SnSSe (P-3m1), on the lattice of ZrSSe | HSEsol | theoretical direct band gap: 1.523 eV
NbZrC2 (P4/mmm, #123) | PET-MAD-S 1.6 (machine-learned potential) | lowest optical-branch frequency at the BZ center (negative for an imaginary mode): 192.9 1/cm
MoReS3Te (P3m1, #156) | PBE+D3(BJ) | theoretical band-gap energy: 0.00 eV
CoZn (P-6m2, #187) | DFT (PBE) | net magnetic moment μ: 0.66 μB/atom
VRuSi (F-43m, #216) | vdW-DF2 | density of states within about 0.2 eV of the Fermi energy: 1.498 states/eV per atom | mean carrier speed at the Fermi energy: 2.284 10⁵ m/s
LuTaO4 (P-4m2) | DFT (PBE) (remark: doubtful) | electron effective mass: 0.70 m_0
SnHfS2Se2 (P2/m, #10) | DFT-LDA (remark: without LO-TO splitting) | highest phonon wavenumber at q = 0 (without LO–TO splitting): 309 1/cm
Co2Ni3Si10 (R-3m, #166), biaxial ε∥ = -0.8%, (0001) plane | SevenNet-l3i5 (machine-learned potential) | atomic volume: 13.0 A^3/atom
Ta3Ge5 (P4/mmm, #123) | r2SCAN meta-GGA | density of states within about 0.2 eV of the Fermi energy: 0.714 states/eV per atom
Sr2PdO3 (Immm, #71) | r2SCAN meta-GGA | lowest optical-branch frequency at the BZ center (negative for an imaginary mode): -90.33 1/cm
Ag2P2Te3S3 (Cm, #8) | DFT (PBE) | theoretical band-gap energy: 0.65 eV
Mg3Sc (Pm-3m, #221) | DFT (PBEsol) | theoretical band-gap energy: 0.00 eV
InB7N8 (Imm2, #44) | vdW-DF | density of states within about 0.4 eV of the Fermi energy: 0.040 states/eV per atom
MoReS3Se (P-6m2), +3% biaxial strain in the (0001) plane, other dimensions held | PBE+D3(BJ) | density of states within about 0.4 eV of the Fermi energy: 0.504 states/eV per atom | strain energy Es: 19.17 meV per atom | mean in-plane normal stress in the tension-positive convention: 4.991 GPa
BaSrHfTiO6 (F-43m, #216), biaxial ε∥ = -0.8%, (001) plane | DFT (PBEsol) | density: 6.973 g cm⁻³ | ⟨dNN⟩: 2.143 Å | minimum first-shell distance around Sr: 2.834 Å | maximum distance from Sr to its first-shell neighbors: 2.852 Å | relative change in the (001) interplanar spacing: 0.460 %
hexagonal HgO (P3121, #152) | r2SCAN meta-GGA | theoretical band-gap energy: 1.38 eV [lab value: HgO (montroydite, Pnma): band gap 1.9 eV]